Compound	Symmetry	Functional	Shear modulus (Hill average) [GPa]	Young's modulus (Hill average) [GPa]	Poisson's ratio (Hill average)	Longitudinal speed of sound in a polycrystal [km/s]	Transverse speed of sound in a polycrystal [km/s]
orthorhombic AlScIn$_{2}$N$_{4}$	Cmmm	PBEsol	116.8	293.8	0.258	7.361	4.207